{"compound": "amorphous Ta75Si25 with one Ta atom replaced by B", "system": "averaged over sites", "method": "PBEsol on r2SCAN geometries", "remark": "not checked against measurements; a learned potential made the glass; sites were chosen for an easy hop of the host's atom", "energy barrier for hopping into an adjacent Ta vacancy [eV]": 0.97}
{"compound": "amorphous Ta50N32O18 with one Ta atom replaced by P", "system": "averaged over sites", "method": "PBEsol on r2SCAN geometries", "remark": "not checked against measurements; a learned potential made the glass; other atoms move most in some hops; only 2 sites gave a value; sites were chosen for an easy hop of the host's atom", "energy barrier for hopping into an adjacent Ta vacancy [eV]": 2.04}
{"compound": "amorphous Ta50Si20N30 with one Ta atom replaced by Ga", "system": "averaged over sites", "method": "PBEsol on r2SCAN geometries", "remark": "not checked against measurements; a learned potential made the glass; some hops end in hardly any well; only 2 sites gave a value; sites were chosen for an easy hop of the host's atom", "energy barrier for hopping into an adjacent Ta vacancy [eV]": 0.80, "excess activation energy of vacancy-mediated hopping over Ta's own (hop barrier difference less vacancy binding) [eV]": -1.28}
{"compound": "amorphous TaB2 with one Ta atom replaced by P", "system": "averaged over sites", "method": "RPBE on r2SCAN geometries", "remark": "not checked against measurements; a learned potential made the glass; sites were chosen for an easy hop of the host's atom", "energy barrier for hopping into an adjacent Ta vacancy [eV]": 0.55}